DFT results

tetragonal Mo2N (dimolybdenum nitride) (I4_1/amd, no. 141), free-standing 1.19 nm thick (001) film, 18-layer slab by PBEsol + non-self-consistent spin-orbit coupling on rescaled r²SCAN geometries -> density of states at the Fermi level 0.628 states/(eV atom)